surface reaction CHC_ads → C2_ads + H_ads on NiAl(110), Al/Ni termination
functional: RPBE//rev-vdW-DF2
activation barrier relative to the adsorbed reactant: 1.33 eV

the reaction RhCl(CO)2* → Rh(CO)2* + Cl* on Rh(111) precovered with 11.9 H per nm², 1.01 nm² cell
functional: RPBE//rev-vdW-DF2
activation barrier relative to the adsorbed reactant: 0.17 eV
energy of the activated complex relative to the reactant in the gas phase: -1.04 eV
change in transition-state energy from the clean surface, with both energies relative to the gas: 0.69 eV